Simulation summary

## polar orthorhombic (Pca21) Hf0.75Zr0.25O2 with Sc on 12.5% of the cation sites and compensating vacancies on 3.12% of the O sites, stress-free, one quasi-random Hf21Zr7Sc4O62 cell
LDA results
remark: the polar phase is strongly distorted
mean static permittivity (at fixed strain): 26.6
static permittivity along the long axis a (at fixed strain): 21.4
static permittivity along b (at fixed strain): 26.4
static permittivity along the polar axis c (at fixed strain): 32.0

## In-Ga-Zn oxide (amorphous, 2:3:1 metal atomic ratio), In atom (bonded to 6 O; to 5 O without the defect; 3.83 Å from the defect) at an O vacancy (charge +2; the missing O was bonded to 1 In and 2 Ga; nearest metals In at 2.0 Å, Ga at 2.3 Å, Ga at 2.5 Å, Ga at 3.5 Å and Ga at 3.7 Å)
LAK on r²SCAN geometries results
remark: such values missed their lab check, which had only other elements; a learned potential made the glass; includes a lasting rearrangement of the glass
quadrupole coupling C_Q of ¹¹⁵In: -219 MHz

## amorphous indium-zinc oxide (1:5 In:Zn), O atom (bonded to 1 In and 3 Zn; 3.71 Å from the defect) at an O vacancy holding two H (charge +2; as one H on metal and a hydroxyl; the missing O was bonded to 4 Zn; nearest metals Zn at 1.9 Å, Zn at 2.0 Å, Zn at 2.2 Å, Zn at 2.4 Å and Zn at 2.7 Å)
LAK on r²SCAN geometries results
remark: such values missed their lab check; a learned potential made the glass
quadrupole coupling C_Q of ¹⁷O: 2.49 MHz

## PtSSe/PtSe<sub>2</sub> heterobilayer (top/bottom) in AbC/BaC stacking, upper layer S-Pt-Se bottom to top, stacking listed bottom to top, anions in uppercase, layers strained to a common in-plane lattice constant
rev-vdW-DF2 results
remark: not checked against measurements
valence band maximum relative to the vacuum above: -5.026 eV
conduction band minimum relative to the vacuum above: -4.496 eV

## gas-phase ion-pair formation e⁻ + Cr(CO)4(PMe3) → Cr(CO)4⁻ + PMe3⁺ + e⁻
PBE0-D3(BJ)//ωB97X-D3(BJ) results
remark: not checked against measurements
thermochemical threshold energy at 0 K: 7.80 eV

## In-Ga-Zn oxide (amorphous, 1:3:6 metal atomic ratio), O atom (neighbours Zn at 1.94 Å (which has 4 O), Zn at 1.96 Å (4 O), Zn at 1.97 Å (4 O), In at 2.36 Å (6 O)), pristine structure from quench run 8
LAK ΔSCF on r²SCAN geometries results
remark: not checked against measurements; a learned potential made the glass
core-level O 1s binding-energy shift (relative to its element's mean in the defect-free film): -0.42 eV

## cubic BN (F-43m) with Ge on 3.12% of the B sites (2.7×10²¹ cm⁻³), periodic array of neutral dopants, at the undoped r2SCAN lattice, no spin-orbit coupling
TASK on r²SCAN geometries results
remark: not checked against measurements
shift of the valence band edge on doping (aligned at the host's cores): -0.074 eV
spectral weight kept by the valence band edge: 98 %
share of the valence band edge on Ge: 0.9 %
shift of the conduction band edge on doping (aligned at the host's cores): -0.269 eV
spectral weight kept by the conduction band edge: 98 %
share of the conduction band edge on Ge: 9.8 %

## Au_5 on F-terminated TiN(111), F filling every site of the next N layer, lowest-energy geometry found, no chemical reaction with the support
r²SCAN+rVV10 results
remark: this method missed its lab check; the intact adatom is only metastable; a larger cell may hold a lower, longer shape; rests on an intact structure that is metastable against reacting with the surface; an idealized termination
energy to detach one atom as an isolated adatom: 2.31 eV

## gas-phase oxidative addition of SiH<sub>2</sub>Cl<sub>2</sub> to Mo(CH<sub>2</sub>CHCHCH<sub>2</sub>)<sub>2</sub> to form Mo(CH<sub>2</sub>CHCHCH<sub>2</sub>)<sub>2</sub>(SiH<sub>2</sub>Cl)Cl
ωB97M-V//ωB97X-D3(BJ) results
remark: this method missed its lab check on transition metals' reaction enthalpies
reaction enthalpy at 298 K: -124.0 kJ/mol
Gibbs energy of reaction at 100 °C and 1 bar: -46.9 kJ/mol
Gibbs energy of reaction at 200 °C and 1 bar: -26.2 kJ/mol
Gibbs energy of reaction at 300 °C and 1 bar: -5.7 kJ/mol
Gibbs energy of reaction at 400 °C and 1 bar: 14.7 kJ/mol

## loss of one H atom from adsorbed CH<sub>3</sub>CH<sub>2</sub>OH to the Ru(0001) surface, leaving CH<sub>2</sub>CH<sub>2</sub>OH* and H*, at a chlorine precoverage of 5.9 atoms per nm², surface cell area 1.02 nm²
harmonic transition-state theory on optB88-vdW//rev-vdW-DF2 results
remark: the same calculation in rev-vdW-DF2 missed its lab check on clean surfaces' barriers; the barrier may be too high, as the path starts above the reactants' lowest state
log10 of the forward rate constant in s⁻¹ (200 °C): 3.3
log10 of the forward rate constant in s⁻¹ (300 °C): 4.7
log10 of the forward rate constant in s⁻¹ (400 °C): 5.7
log10 of the backward rate constant in s⁻¹ (300 °C, per site at unit coverages): 8.1

## CHOH(ad) on an Ir(111) slab preloaded with 1.9 C5H4Et groups per nm², surface cell area 1.61 nm²
rev-vdW-DF2 results
remark: this method missed its lab check on clean surfaces; the clean surface's cell may differ in width
change in adsorption energy from the clean surface (positive if weaker): 0.19 eV

## amorphous gallium-zinc oxide (1:2 Ga:Zn), O atom (bonded to 2 Ga and 1 Zn; 2.84 Å from the defect) at an O vacancy holding one H (charge +1; as H on metal; the missing O was bonded to 2 Ga and 1 Zn; nearest metals Ga at 2.1 Å, Zn at 2.3 Å, Ga at 2.4 Å, Ga at 3.0 Å and Zn at 3.2 Å)
r2SCAN results
remark: such values missed their lab check; a learned potential made the glass; includes a lasting rearrangement of the glass
quadrupole coupling C_Q of ¹⁷O: 4.20 MHz
field-gradient asymmetry η: 0.30